crystal	theory	remark	thermochemical threshold E_th(0 K) [eV]
the gas-phase dissociative electron attachment e⁻ + Rh(NH2)(OAc)2 → Rh(NH2)(OAc) + OAc⁻	PBE0-D3(BJ)//ωB97X-D3(BJ)	not checked against measurements	0.01